| Crystal | Case | Functional | Remark | lg(k_fwd/s⁻¹) at 200 °C | lg(k_fwd/s⁻¹) at 300 °C | lg(k_fwd/s⁻¹) at 400 °C |
|---|---|---|---|---|---|---|
| the reaction Ru(cymene)(chd)* → Ru(cyclo[C(CH(CH3)2)CHCHC(CH2)CHCH])(chd)* + H* on Ru(0001) precovered with 5.7 CO per nm² | 1.59 nm² cell, chd: 1,3-cyclohexadiene, cymene: p-cymene | harmonic transition-state theory on RPBE//rev-vdW-DF2 | may be too fast, as any rise to the separated fragments isn't counted; the reactant is unbound in this method, so this means little | 5.8 | 7.1 | 8.0 |